DFT results

| Crystal | Method | Remark | log10 of the rate constant of the forward reaction in s⁻¹ at 200 °C | log10 of the rate constant of the forward reaction in s⁻¹ at 300 °C | log10 of the rate constant of the forward reaction in s⁻¹ at 400 °C | log10(k_rev/s⁻¹) at 300 °C, per site at unit coverages |
|---|---|---|---|---|---|---|
| C2H5(a) → CH3(a) + CH2(a), CoAl(110), Al/Co termination | harmonic transition-state theory on optB88-vdW//rev-vdW-DF2 | the same calculation in rev-vdW-DF2 missed its lab check on barriers | 1.1 | 3.2 | 4.6 | 2.8 |